Calculated properties

interfacial Te_Ge or Te_Si defect in the Ge/Si(110) heterostructure, areal density 1.59 × 10¹⁴ cm⁻² / HSE06 / energy of segregation from the silicon interior to the interface: -0.21 eV / energy of segregation from the germanium interior to the interface: 0.05 eV / impurity energy in bulk germanium relative to bulk silicon: -0.26 eV